Relaxed structures from a DFT study of In on Hf's site next to N on O's site in HfO2 (P21/c); on the O site with 3 Hf at a mean 2.08 Å

They can include metastable forms, forms that only their symmetry keeps from distorting, and reference structures, such as a clean host or a free molecule. Many lattices were held, and may come from another functional. Learned potentials proposed many of the starting structures, and made any amorphous part.

A supercell with the defect (47 Hf, 1 In, 1 N and 95 O atoms, charge +1, net moment 1 μB), relaxed in HSE06:
144
Lattice="-4.2489 10.3633 -5.2169 4.2489 10.3633 5.2169 11.0918 -5.1816 -5.2374" pbc="T T T"
In 7.722 5.304 -9.016
O 6.269 6.545 -7.899
O 6.605 9.092 -7.759
O 6.632 3.81 -7.708
O 8.484 0.873 -7.048
O 3.4 6.074 -7.038
O 8.467 11.235 -7.045
Hf 5.1 4.96 -6.757
Hf 5.025 10.192 -6.77
Hf 7.15 7.722 -6.355
Hf 7.306 2.357 -6.319
Hf 2.192 7.556 -6.307
N 8.495 6.076 -6.117
O 9.006 -1.703 -6.028
O 9.04 3.437 -6.016
O 3.905 3.466 -6.032
O 3.921 8.643 -6.018
O 8.992 8.622 -6.039
O -1.236 8.69 -5.956
O 10.789 -3.891 -5.409
O 5.731 1.239 -5.351
O 10.86 11.602 -5.357
O 10.858 1.259 -5.345
O 0.625 6.449 -5.328
O 10.946 6.439 -5.332
O 5.785 6.459 -5.282
O 0.62 11.622 -5.318
O 5.724 11.619 -5.339
O 6.201 3.906 -5.116
O 1.103 9.111 -5.1
O 6.214 9.103 -5.103
O 8.329 6.516 -4.809
O 8.039 1.699 -4.434
O 2.934 6.893 -4.416
O 8.054 12.048 -4.443
O -2.214 12.138 -4.351
O 2.941 12.078 -4.433
Hf 9.768 -2.379 -4.175
Hf 4.621 2.784 -4.154
Hf 9.871 8.015 -4.163
Hf 9.754 13.159 -4.156
Hf 9.743 2.791 -4.139
Hf -0.473 8.017 -4.106
Hf 4.62 7.982 -4.117
Hf -0.49 13.153 -4.118
Hf 4.649 13.185 -4.139
Hf 6.849 0.21 -3.711
Hf 11.984 0.235 -3.722
Hf 6.793 5.302 -3.664
Hf 1.75 5.389 -3.697
Hf 12.019 5.406 -3.697
Hf 1.759 10.584 -3.695
Hf 6.87 10.582 -3.695
Hf 12.008 10.599 -3.707
Hf 6.881 15.76 -3.702
O 8.559 -0.877 -3.42
O 8.531 4.244 -3.384
O 3.477 4.297 -3.406
O 8.535 9.352 -3.42
O 3.477 9.502 -3.417
O 3.462 14.653 -3.383
O 8.598 14.674 -3.413
O -1.59 9.53 -3.256
O 10.425 6.531 -2.759
O 5.29 1.345 -2.725
O 10.408 1.348 -2.733
O 0.193 6.513 -2.719
O 5.291 6.497 -2.71
O 0.18 11.681 -2.689
O 5.316 11.698 -2.733
O 10.412 11.67 -2.75
O 5.324 16.878 -2.728
O 5.78 -1.332 -2.496
O 0.674 3.84 -2.491
O 5.792 3.865 -2.501
O 10.877 3.865 -2.512
O 0.742 9.004 -2.483
O 5.774 9.02 -2.505
O 10.905 9.03 -2.526
O 0.663 14.205 -2.485
O 5.79 14.215 -2.505
O 7.696 6.195 -2
O 7.634 11.235 -1.851
O 2.501 0.876 -1.803
O 7.594 0.9 -1.827
O 2.498 6.033 -1.806
O 12.72 6.052 -1.829
O 2.515 11.242 -1.817
O 2.522 16.445 -1.825
Hf 9.332 4.974 -1.556
Hf 4.21 -0.216 -1.518
Hf -0.889 4.966 -1.524
Hf 4.195 4.955 -1.506
Hf 4.224 10.146 -1.526
Hf 9.33 10.128 -1.545
Hf -0.909 15.336 -1.539
Hf 4.226 15.339 -1.526
Hf -0.765 10.079 -1.438
Hf 1.316 2.364 -1.063
Hf 6.422 2.387 -1.065
Hf 11.541 2.379 -1.097
Hf 1.353 7.53 -1.079
Hf 6.441 7.56 -1.095
Hf 11.557 7.554 -1.093
Hf 1.368 12.743 -1.09
Hf 6.44 12.735 -1.102
Hf 1.323 17.925 -1.084
O 3.038 3.449 -0.789
O 8.115 3.531 -0.781
O 13.234 3.468 -0.815
O 3.06 8.636 -0.806
O 8.13 8.679 -0.774
O 3.056 13.846 -0.788
O 4.882 6.436 -0.114
O 9.992 6.434 -0.136
O 4.88 11.619 -0.127
O 0.23 3.938 0.113
O 5.342 3.923 0.113
O 10.46 3.921 0.103
O 0.264 9.09 0.13
O 5.364 9.103 0.107
O 10.455 9.095 0.094
O 0.237 14.286 0.121
O 5.371 14.288 0.106
O 0.187 19.418 0.051
O 7.219 6.835 0.736
O 2.084 6.899 0.8
O 12.304 6.894 0.782
O 2.103 12.09 0.811
O 7.19 12.053 0.771
O 2.066 17.291 0.815
Hf 3.802 7.984 1.08
Hf 8.894 7.983 1.074
Hf 3.807 13.171 1.09
Hf 6.007 5.387 1.528
Hf 6.005 10.568 1.528
O 2.607 4.33 1.808
O 2.618 9.484 1.805
O 7.705 9.452 1.839
O 2.62 14.678 1.809
O 4.442 6.506 2.495
O 4.453 11.686 2.481
O 4.925 9.02 2.706
Hf 3.348 10.143 3.686
